[PBEsol on HSE06 geometries] zincblende gallium phosphide in F-43m, cubic, H interstitial neighboring substitutional Si on the Ga site (H_i–Si_Ga), charge +1, spin 1/2, about C3v symmetry, nucleus: P with 1 Si at 2.24 Å and 3 Ga at 2.38 to 2.41 Å, 4.31 Å from the atom with the most spin, mean of 3 alike (remark: this charge is never the stable one; the isotropic part lacks core polarization; in a test radical the isotropic part was over 25% off the all-electron value): isotropic ³¹P hyperfine coupling constant = 5.55 MHz, ³¹P dipolar HFC A_dip (A∥ = A_iso + 2A_dip) = 7.61 MHz
[PBEsol on HSE06 geometries] zincblende indium phosphide, H interstitial neighboring substitutional N on the P site (H_i–N_P), charge 0, spin 1/2, about C3v symmetry, nucleus: P with 4 In at 2.56 to 2.59 Å, 4.92 Å from the atom with the most spin, mean of 6 alike (remark: the isotropic part lacks core polarization; in a test radical the isotropic part was over 25% off the all-electron value): isotropic ³¹P hyperfine coupling constant = 10.0 MHz, ³¹P dipolar HFC A_dip (A∥ = A_iso + 2A_dip) = 2.04 MHz